First-principles data

- amorphous phase of InGaZnO4 (270 K/ps quench), Zn atom (bonded to 4 O; 3.58 Å from the defect) at an O vacancy holding one H (charge -1; as H on metal; the missing O was bonded to 2 In, 1 Ga and 1 Zn; nearest metals Zn at 1.8 Å, In at 1.8 Å, Ga at 1.9 Å, In at 2.7 Å and Ga at 3.3 Å): r²SCAN (remark: not checked against measurements; a learned potential made the glass; it may ionize in a larger cell; metals trap two of the electrons, and in HSE06 such forms are almost never as stable as charge +1; includes a lasting rearrangement of the glass; without the cell's charged background, about 0.2 eV higher per unit of positive charge; with the core hole its sign may differ) initial-state Zn 1s binding energy relative to the average for zinc in the defect-free film 0.16 eV, Zn 1s binding energy shift without final-state effects, relative to the same atom in the absence of the defect 0.18 eV
- formation of Co(TMEDA)Cl* and AlH3Cl* from Co(TMEDA)Cl2* and AlH3* over Al/Co-terminated CoAl(110), tmeda: tetramethylethylenediamine: rev-vdW-DF2 (remark: this method puts whole depositions too far uphill) reaction energy for separately adsorbed reactants and products -0.78 eV
- elementary step WCl5* + B* → WCl4* + BCl* on W(110): harmonic transition-state theory on RPBE//rev-vdW-DF2 (remark: the barrier may be far too high, as the path may not begin at the reactant's lowest pose; only an estimate, as no saddle converged) log10 of the forward rate coefficient in s⁻¹ per surface site at 200 °C, for unit coverages of the reactants 5.6, log10 of the forward rate coefficient in s⁻¹ per surface site at 300 °C, for unit coverages of the reactants 6.7, log10 of the forward rate coefficient in s⁻¹ per surface site at 400 °C, for unit coverages of the reactants 7.5, log10(k_rev/s⁻¹) at 300 °C, per site at unit coverages 2.1
- reaction Ru(EtCp)(dmpd)* → Ru(CH3C(CH)CHC(CH2)CH3)(EtCp)* + H* on Ru(0001) precovered with 0.6 dmpd per nm², 1.59 nm² cell, dmpd: 2,4-dimethylpentadienyl: harmonic transition-state theory on RPBE//rev-vdW-DF2 (remark: any barrier to entering the layer is left out; may be too fast, as any rise to the separated fragments isn't counted) log10 γ (reaction probability per gas-phase collision with the surface, no blocking by the layer, 300 °C) -29.0
- gas-phase ion-pair formation e⁻ + FeCp(CO) → FeCp⁻ + CO⁺ + e⁻: B2GP-PLYP-D3(BJ)//ωB97X-D3(BJ) (remark: not checked against measurements; spin-contaminated) thermochemical threshold Eth(0 K) 14.87 eV
- F-doped silicon oxide (SiOF) with 7 at.% F (amorphous Si36F8O68 model), reaction Si-O + NH3 → Si-NH2 + H-O of one molecule with one Si-O bond, scission of a representative 1.62 Å bond, with 4 O around the attacked silicon and 2 Si subtending 141° at the leaving oxygen: PBE0-D3(BJ) on r²SCAN+rVV10 geometries (remark: the glass is a bond-switching model) calculated Eg(Γ) before the molecule arrives 8.45 eV, calculated zone-center band gap of the supercell with the intact molecule next to the reaction site 6.53 eV, calculated HOMO–LUMO gap of the transition-state cell at Γ 6.97 eV, calculated zone-center band gap of the reacted supercell 7.55 eV
- Dy-doped wurtzite GaN with Dy on 8.33% of cation sites, σ = 0, monodomain, single SQS configuration, Ga44Dy4N48: DFT-LDA (remark: not checked against measurements) piezoelectric coefficient e33 1.11 C m⁻², piezoelectric coefficient e31 -0.52 C m⁻², piezoelectric coefficient e15 -0.32 C m⁻², effective piezoelectric stress coefficient e31,f of a clamped film -0.89 C m⁻²
- extra H atom at an interstitial site near the amorphous HfO2/amorphous SiO2 interface, 0.4 Å inside a-SiO2 from interface 2, coordinated by 1 O (q = +1) or 1 Si (q = -1): TASK (remark: one site in one model; not converged with the cell's size; its depth differs with its charge; the same calculation in HSE06 missed its lab check) thermodynamic charge-state transition energy (+1/-1) measured from the valence band top of amorphous HfO2 2.92 eV
- bare Mo(110) surface, Si atom (bonded to H and 3 Cl) of intact adsorbed SiHCl3, surface coverage 0.89 nm⁻²: PBEsol ΔSCF on r²SCAN+rVV10 geometries (remark: not checked against measurements; at best metastable, as a reacted form is lower) Si 2p3/2 XPS chemical shift with respect to Si bound to H and 3 Cl in gas-phase SiHCl3, aligned to the vacuum level by adding the adsorbate-free surface's work function -1.86 eV
- gaseous SeMe(OSiMe3): PBE0-D3(BJ) permanent electric dipole moment 1.48 D, ε_HOMO -6.06 eV, calculated E_gap (HOMO-LUMO) 5.32 eV, ZPE correction to the electronic energy 400.3 kJ mol⁻¹, absolute entropy at 298 K (standard state) 454 J/(mol K), harmonic ν̃ of the most intense IR band 919 1/cm
- gas-phase reaction As(NHtBu)3 → As(NHtBu)2 + NHtBu: a collision-limit estimate on ωB97M(2)//PBE0-D3(BJ) (remark: not checked against measurements) log10 of an upper bound on the high-pressure rate constant in s⁻¹ at 200 °C -9.2, log10 of an upper bound on the high-pressure rate constant in s⁻¹ at 300 °C -3.8, log10 of an upper bound on the high-pressure rate constant in s⁻¹ at 400 °C 0.0
- oxidation by aqueous peracetic acid (PAA) of the Si-H bond in silicon modeled as a SiH2(SiH3)-H cluster, extra explicit H2O: 3, etchant: 1 M, path: alternative to the lowest found, mechanism: one-step oxidation: r²SCAN-D4/SMD//B3LYP-D4 (remark: this method missed its lab check) Gibbs free energy barrier at 25 °C (largest rise from the reactants or any preceding minimum) 83.3 kJ mol⁻¹
- solid Al(C7H13N2)(Me)2 (C7H13N2 has SMILES CN=C(C)C=C(C)[N-]C), molecular crystal, space group Pmmn, 2 formula units per primitive cell: rev-vdW-DF2 mass per unit volume 1.126 g cm⁻³, shortest unit-cell edge 7.383 Å, second-shortest cell length 7.988 Å, longest cell axis length 9.112 Å, lowest zone-centre optical phonon wavenumber 19 1/cm
- the gas-phase ion-pair formation e⁻ + IrMeCl3 → IrMeCl2⁺ + Cl⁻ + e⁻: ωB97M-V//ωB97X-D3(BJ) (remark: not checked against measurements; a ground state's spin is unsure) thermochemical threshold Eth(0 K) 8.13 eV
- uncovered (111) face of CoSi2 with a terminal silicon–cobalt–silicon trilayer, O atom (in OH; bonded to H, and to Si of the surface) of reacted EtCOOH (split into C3H5O (on Co and Si) and OH (on Si)), surface coverage 0.91 nm⁻²: RPBE ΔSCF on r²SCAN+rVV10 geometries (remark: its lab check passed, but had no case like this; other products may be lower) O 1s core-level binding energy relative to EF (calibrated against one experimental peak) 531.19 eV
- amorphous Si3N4 with 4.3 NH2 and 4.3 NH per nm², reaction butanal → C4H8O* (in which the surface's Si-N bond parts), 1.16 nm² cell: rev-vdW-DF2//r²SCAN+rVV10 (remark: r2SCAN+rVV10 missed its lab check on barriers; its edge-sharing tetrahedra may be unusually reactive; one patch of a glass that a learned potential made; the slab has a lower form) energy barrier with respect to the adsorbed state 0.74 eV, ΔETS (vs. separated reactants) 0.12 eV
- H loss from cyclo[CCCH2CH2CHCHCH2CH]* to the surface, giving cyclo[CCCH2CHCHCHCH2CH]* + H*, on Rh(211): rev-vdW-DF2 C–H distance in the transition state, breaking bond 1.36 Å, magnitude of the imaginary vibrational wavenumber at the saddle point, slab kept rigid 431 1/cm, net charge on the adsorbate at the saddle point (Bader partitioning) -0.36 e, change in forward activation energy on including zero-point energy -0.16 eV
- an O vacancy in amorphous In-Ga oxide (In:Ga = 3:1), 180-atom sample no. 3, Fermi level at the conduction band minimum, against ½O2: HSE (remark: a learned potential made the glass; not checked against measurements) E_f + Em (lowest formation energy, long-range migration barrier), q = +2 2.98 eV
- α-cristobalite SiO2(101) slab bearing 4.9 single silanols (≡Si-OH) per square nanometer of surface, band of the Ru-C stretch of CH bonded to two C and Ru (one mode per cell) at the reacting site after the step O-H* + RuCp2 → O-Ru(C5H5)* + CpH, 1.6 nm² per periodic cell: r²SCAN+rVV10 (remark: the product may have lower forms) mean bond length ⟨r⟩ of the stretching bonds 2.085 Å, Cartesian IFC between the bonded atoms in the bond direction 9.7 eV/Å²
- single Pd atom adsorbed on Co(0001), prior to any reaction with the substrate: r²SCAN+rVV10 (remark: this method missed its lab check) adatom binding energy Eb, free-atom reference (positive = bound) 3.89 eV
- gaseous GeFBr3⁺, doublet, cation of: tribromofluorogermane: ωB97X-D3(BJ) zero point energy (ZPE) 0.147 eV, min. harmonic vib. freq. 73 1/cm, largest harmonic wavenumber 796 1/cm
- wurtzite AlN with Lu on 50% of the cation sites, stress-free, one quasi-random Al24Lu24N48 cell, lowest unconstrained path found for polarization reversal in 48 formula units: HSE06 on r²SCAN+rVV10 geometries (remark: not checked against measurements) polarization switching barrier 39.4 meV per formula unit
- ordered Hf0.5Zr0.5O2 in #7, La-on-Zr substitution (La_Zr), polar orthorhombic phase, Hf and Zr in alternate (001) planes, charge +1, spin 1, about C1 symmetry, nucleus: O with 2 Zr at 2.15 to 2.22 Å, 1 Hf at 2.23 Å and 1 O at 2.31 Å, with the most spin: HSE (remark: a lower, rearranged state exists; the defect's images may have set the spin's place) oxygen-17 hyperfine interaction tensor eigenvalue closest to zero 18.8 MHz, principal component of A(¹⁷O) with the second-largest magnitude 19.5 MHz, largest-magnitude principal value of the ¹⁷O hyperfine tensor -123 MHz, core correction A1c to the ¹⁷O Fermi-contact hyperfine coupling 40.7 MHz
- amorphous SiOₓ with x = 1.5 (modelled as Si44O66), reaction Si-O + H2O → Si-OH + H-O of one molecule with one Si-O bond, at one 1.6 Å bond picked as typical, with the attacked Si bonded to 4 O, and the leaving O to 2 Si at an angle of 156° to the bond: r²SCAN+rVV10 (remark: not checked against measurements; the glass is a bond-switching model) pre-reaction complex (PRC) formation energy from the free gas molecule and the empty glass host -0.01 eV